At the r2SCAN+rVV10 level, orthorhombic MgB12C2 shows a density of 2.73 g/cm³, an energy above competing phases of -40 meV/atom and a cohesive energy of 6.39 eV/atom.

According to r2SCAN+U, Mg2TiO4 in Cmmm has a shear modulus of 88 GPa and a Young's modulus of 214 GPa.